First-principles data

formula	symmetry	system	functional	remark	result
Ca4Pt	Pm-3m	-	DFT (LDA)	-	density of states within about 0.2 eV of the Fermi level 0.667 states/eV per atom
cubic NbTiMo2	F-43m	at the lattice parameters of NbWMo2	DFT-r2SCAN	-	density of states within about 0.2 eV of the Fermi level 1.061 states/eV per atom; mean Fermi velocity 5.248 10⁵ m/s; Drude plasma energy (mean over directions) 7.551 eV; resistivity times mean free path, ρλ (mean over directions) 5.302 10⁻¹⁶ Ω m²
Ca2RuRhGe2	P-4m2	-	r2SCAN-L	-	density of states within about 0.2 eV of the Fermi level 0.489 states/eV per atom
hexagonal Pd5Mg	P-62m	at the lattice parameters of Pd5Zn	rSCAN	doubtful	density of states within about 0.2 eV of the Fermi level 1.101 states/eV per atom
trigonal CoAuIn3	P3m1	-	DFT-HSE06	-	density of states within about 0.2 eV of the Fermi level 0.265 states/eV per atom
orthorhombic Ba2Cu3Se5	Cmmm	-	DFT-r2SCAN	-	density of states within about 0.2 eV of the Fermi level 0.324 states/eV per atom
Ca2CuSi	Amm2	-	rev-vdW-DF2	-	density of states within about 0.2 eV of the Fermi level 0.546 states/eV per atom; mean Fermi velocity 3.830 10⁵ m/s
omega-zirconium	-	-	N12-SX	-	density of states within about 0.2 eV of the Fermi level 0.606 states/eV per atom; mean Fermi velocity 3.704 10⁵ m/s
tetragonal Ag2Ru5	I4/mmm	-	vdW-DF2	-	density of states within about 0.2 eV of the Fermi level 1.077 states/eV per atom
trigonal TaPt2S3Se3	P3m1	-	HSE12s	-	density of states within about 0.2 eV of the Fermi level 0.205 states/eV per atom
tetragonal LuRuZn2	I4/mmm	-	DFT-PBEsol	-	density of states within about 0.2 eV of the Fermi level 0.375 states/eV per atom; mean Fermi velocity 6.084 10⁵ m/s; shear modulus (Hill average) 43.72 GPa; Young's modulus (Hill average) 118.0 GPa; elastic constant C11 168.1 GPa; elastic constant C12 130.8 GPa
tetragonal BaZnSi3	I4mm	at the lattice parameters of BaZnAl3	MS-PBEl	-	density of states within about 0.2 eV of the Fermi level 0.418 states/eV per atom
cubic Mo3Pd	Pm-3n	at the lattice parameters of Nb3Pd	DFT-r2SCAN	-	density of states within about 0.2 eV of the Fermi level 1.167 states/eV per atom
CaAuAl6	P4/mmm	-	DFT-r2SCAN	-	density of states within about 0.2 eV of the Fermi level 0.163 states/eV per atom
tetragonal V2Ir3Sn	P4/mmm	-	DFT-PBEsol	-	density of states within about 0.2 eV of the Fermi level 0.892 states/eV per atom
rhombohedral ordered InAs0.25Sb0.75	R3m	-	MS-PBEl	-	density of states within about 0.2 eV of the Fermi level 0.040 states/eV per atom
rhombohedral PtCoO2	R-3m	shear strain of +1.5% between the [0001] and [11-20] directions	r2SCAN+SOC	-	density of states within about 0.2 eV of the Fermi level 0.113 states/eV per atom; energy relative to the unstrained cell 0.620 meV/atom; shear stress 1.294 GPa
tetragonal Ti2IrSi2	P4/mbm	-	DFT-HSE06	-	density of states within about 0.2 eV of the Fermi level 0.320 states/eV per atom
YHfZr2	P4/mmm	-	DFT-PBEsol	-	density of states within about 0.2 eV of the Fermi level 1.520 states/eV per atom; mean Fermi velocity 3.595 10⁵ m/s; shear modulus (Hill average) 37.02 GPa; Young's modulus (Hill average) 96.41 GPa; elastic constant C11 113.1 GPa; elastic constant C12 66.20 GPa
cubic HfZn3	Pm-3m	-	DFT (LDA)	-	density of states within about 0.2 eV of the Fermi level 0.592 states/eV per atom; mean Fermi velocity 4.772 10⁵ m/s; shear modulus (Hill average) 53.69 GPa; Young's modulus (Hill average) 141.1 GPa; elastic constant C11 161.8 GPa; elastic constant C12 109.2 GPa
tetragonal rhodium aluminide	P4/mmm	-	DFT-HSE06	-	density of states within about 0.2 eV of the Fermi level 0.178 states/eV per atom; mean Fermi velocity 7.218 10⁵ m/s
cubic NbNiCuIn	F-43m	at the lattice parameters of HfNiCuIn	DFT-PBEsol	-	density of states within about 0.2 eV of the Fermi level 0.597 states/eV per atom; mean Fermi velocity 3.481 10⁵ m/s; largest spin moment on one atom 0.000 μB
hexagonal Zr3N	P6322	-	DFT-PBEsol	doubtful: the average over energy may be far from the value at the Fermi level itself, and can even change the other way	density of states within about 0.2 eV of the Fermi level 0.695 states/eV per atom
CuIrNi2Al4	Pmm2	-	DFT-HSE06	doubtful: the k-mesh, or the interpolation on it, may be too coarse	density of states within about 0.2 eV of the Fermi level 0.228 states/eV per atom
tetragonal V2Pt3Zn	P4/mmm	under uniaxial strain of +1.5% in the [001] direction	DFT-r2SCAN	-	density of states within about 0.2 eV of the Fermi level 0.567 states/eV per atom; energy relative to the unstrained cell 2.571 meV/atom; uniaxial stress, positive in tension 3.885 GPa
hexagonal CePdBi	P63/mmc	-	HISS	-	density of states within about 0.2 eV of the Fermi level 0.127 states/eV per atom; spin polarisation near the Fermi level 72.12 %; largest spin moment on one atom 1.019 μB
tetragonal NbZn2Ag	P4/mmm	-	DFT-PBEsol	-	density of states within about 0.2 eV of the Fermi level 0.382 states/eV per atom; mean Fermi velocity 6.084 10⁵ m/s; shear modulus (Hill average) 52.99 GPa; Young's modulus (Hill average) 140.8 GPa; elastic constant C11 224.4 GPa; elastic constant C12 85.54 GPa
B19 VPt	Pmma	-	DFT-HSE06	-	density of states within about 0.2 eV of the Fermi level 0.746 states/eV per atom; mean Fermi velocity 4.168 10⁵ m/s
RuCuAl2	R3m	on the lattice of AgCuAl2	HISS	-	density of states within about 0.2 eV of the Fermi level 0.244 states/eV per atom
LaAuAl5	P4/mmm	-	DFT-PBEsol	-	density of states within about 0.2 eV of the Fermi level 0.328 states/eV per atom; shear modulus (Hill average) 50.31 GPa; Young's modulus (Hill average) 125.1 GPa; elastic constant C11 168.9 GPa; elastic constant C12 24.33 GPa; elastic constant C13 45.33 GPa
cubic La3CoSn	Pm-3m	-	DFT-HSE06	-	density of states within about 0.2 eV of the Fermi level 0.588 states/eV per atom
trigonal TaMoS3Te	P3m1	(0001) plane strained biaxially by +2%	r2SCAN+SOC	doubtful: a missing or small moment may come from starting with too little spin, or none	density of states within about 0.2 eV of the Fermi level 0.481 states/eV per atom; largest spin moment on one atom 0.025 μB